Computed values

| crystal | system | method | remark | lower limit of log10 of the uptake rate on TiN(100) over that on Si3N4 (150 °C) | lower limit of log10 of the uptake rate on TiN(100) over that on Si3N4 (250 °C) | lower limit of log10 of the uptake rate on TiN(100) over that on Si3N4 (350 °C) | upper limit of log10 of the uptake rate on TiN(100) over that on Si3N4 (150 °C) | upper limit of log10 of the uptake rate on TiN(100) over that on Si3N4 (250 °C) | upper limit of log10 of the uptake rate on TiN(100) over that on Si3N4 (350 °C) |
|---|---|---|---|---|---|---|---|---|---|
| bare TiN(100) versus amorphous Si3N4 with 4.3 NH2 and 4.3 NH per nm² | initial uptake of (1-ethyl-1,4-cyclohexadiene)(ethylbenzene)ruthenium after the inhibitor butanal (100 Pa; a full layer wherever it stays), precursor at 10 Pa | transition-state theory on optB88-vdW//r2SCAN+rVV10 (no better than guessing on published processes) | r2SCAN+rVV10 missed its lab check on sticking probabilities; first steps on ideal surfaces, not a film's selectivity; one patch of a glass that a learned potential made; the limits are for a further step that takes 1 s or no time; the slab has a lower form; this approach missed its lab check on selectivity; uptake on Si3N4 is rough; uptake on TiN(100) may be too low | -45.4 | -36.5 | -30.4 | -38.8 | -32.7 | -28.3 |